Pd6Cu7 (space group P63/mmc); r²SCAN; shear modulus G 56 GPa; Young's modulus of elasticity 151 GPa
half-Heusler ScPtSb; r²SCAN; average volume per atom 21.4 Å^3/atom
rhombohedral La2Al2Ge3 (space group R-3m, rhombohedral), spin-orbit: if heavy; r²SCAN; ω_log (r2SCAN, with any SOC correction) 15.3 meV; λ⟨ω²⟩ (r2SCAN, with any SOC correction) 67 meV²
orthorhombic Y2InSe (space group Cmcm, orthorhombic); r²SCAN; formation energy from the elements -1.33 eV per atom